Calculated properties

clean Ge(111)-2x2, adatom model, reaction GeCl4(g) → GeCl3* + Cl* (dissociative adsorption; GeCl3 goes to the Ge rest atom and Cl to the Ge adatom) at an adatom and the nearest rest atom (bare Ge and bare Ge), 1.66 nm² slab cell; r2SCAN+rVV10; Ge–Ge distance for the bond formed in the reaction, in the product: 2.44 Å; Cl-Ge bond length of the newly formed bond in the product: 2.18 Å